DFT results

- KNaO in Fddd: r2SCANh theoretical energy gap 3.06 eV
- LiSrN in P4₂/mmc: DFT-r2SCAN formation energy per atom -0.61 eV atom⁻¹
- PdCu3Au2 in P4/nmm: DFT-r2SCAN bulk modulus K 165 GPa
- NaCrFeP₂ in P4/nmm: DFT-r2SCAN mass density 4.28 g/cc, formation energy with respect to competing phases 93 meV per atom, atomisation energy per atom 3.63 eV atom⁻¹, N(EF) 0.46 per eV per atom
- Sr₃Be₂O₅ in P2₁/c: DFT-HSE06 magnetic moment per atom 0.00 Bohr magnetons per atom
- Ni₃Ga₃SnGe₂ in P3m1: DFT-r2SCAN formation energy per atom -0.24 eV atom⁻¹
- LuGeSe₃ in R-3, gap: HSE06, wavelength: 589, thickness: 500: r2SCAN+rVV10 with independent particles and HSE06's gap, at 589 nm refractive index at a wavelength of 589 nm 3.04, optical anisotropy Δn (589 nm) 0.447
- CaBe₂N₂ in P-3m1: DFT-r2SCAN bulk modulus K 165 GPa
- SrMn₂P₂ in I4/mmm: DFT-r2SCAN maximum local magnetic moment 3.63 Bohr magnetons, saturation magnetisation μ_0M_s 0.00 T, E(lowest non-FM order) − E(FM) -474 meV per magnetic atom
- CdB₂Te₄ in I-4: HSEsol mean atomic volume 25.1 A^3/atom
- Rb₂MnP₂O₇ in Cm: r2SCAN+U mass density 3.02 g/cc, formation energy with respect to competing phases 35 meV per atom
- Os₄Be₂Si₃ in Cmmm: DFT-r2SCAN mass density 13.48 g/cc, formation energy with respect to competing phases 58 meV per atom, atomisation energy per atom 6.38 eV atom⁻¹, N(EF) 0.35 per eV per atom
- BaMnCl₅ in Pmmm: r2SCAN linear response, Monte Carlo antiferromagnetic ordering temperature T_N from linear-response exchange parameters 83 K
- LiAgS in P4/nmm: DFT-r2SCAN mass density 4.66 g/cc, atomisation energy per atom 3.26 eV atom⁻¹
- MnSeO4 in Cmcm: r2SCAN+U+rVV10 formation energy per atom -1.29 eV atom⁻¹
- Na₂TeCl₆ in R-3: DFT-HSE06 theoretical min. direct gap 3.86 eV
- FeIr₂B in Pnma: DFT-r2SCAN (remark: the magnetic order is undecided) maximum local magnetic moment 2.98 Bohr magnetons, saturation magnetisation μ_0M_s 0.00 T, abs((N_↑ − N_↓)/(N_↑ + N_↓)) at EF 0.0 %, E(lowest non-FM order) − E(FM) -1 meV per magnetic atom
- ordered Li₃Sb₀.₄As₀.₆ in P6₃/mmc: r2SCANh magnetic moment per atom 0.00 Bohr magnetons per atom
- Sm(OH)S·H2O in Cm: DFT-r2SCAN (remark: 4f levels left out) theoretical energy gap 3.78 eV
- ZrSb in P63/mmc: the RPA on formation and cohesion (on PBEsol's orbitals) RPA atomization energy per atom 5.12 eV atom⁻¹
- KMg₂Cd₂P₃ in R-3m: r2SCAN+rVV10 magnetic moment per atom 0.00 Bohr magnetons per atom
- PbC₆Cl₂ in R-3m: r2SCAN+rVV10 magnetic moment per atom 0.00 Bohr magnetons per atom
- Co3Be2Si in P-3m1: DFT-r2SCAN mean atomic volume 9.1 A^3/atom
- V₂ReO₆ in P4₂/mnm: DFT-r2SCAN maximum local magnetic moment 1.28 Bohr magnetons, saturation magnetisation μ_0M_s 0.63 T, abs((N_↑ − N_↓)/(N_↑ + N_↓)) at EF 100 %, E(lowest non-FM order) − E(FM) 35 meV per magnetic atom